First-principles data

We ran RPBE//r²SCAN+rVV10 on the reaction O-MoCl4* + H2S → O-MoCl3(SH)* + HCl (co-reactant's ligand exchange; following O-H* + MoCl5 → O-MoCl4* + HCl; the grafted Mo is bonded to one O of the surface) on hydroxylated α-cristobalite SiO₂(101) with 4.9 single silanols per nm² (1.63 nm² slab cell) (remark: r2SCAN+rVV10 missed its lab check on barriers) and found that its surface reaction barrier from the adsorbed reactant, E_act is 0.56 eV, its TS energy vs. separated reactants is 0.59 eV, its reverse barrier from the adsorbed products is 0.54 eV and its energetic span of the reaction path, desorption included (largest rise from any state to a later one) is 0.71 eV.
When the reaction GeH3CH3(g) → GeH2CH3* + H* (dissociative adsorption) at two bonded surface atoms (bare Si and bare Si) on otherwise H-covered Si(110) (1.25 nm² cell) is calculated with HSE06-D3(BJ)//r²SCAN+rVV10 with a ωB97M-V cluster correction (remark: r2SCAN+rVV10 missed its lab check on barriers), the surface reaction barrier from the adsorbed reactant, E_act is 0.52 eV, the TS energy vs. separated reactants is -0.08 eV, the reverse activation energy is 2.41 eV and the overall kinetic barrier (largest cumulative energy climb between any state and a later one) is 0.52 eV.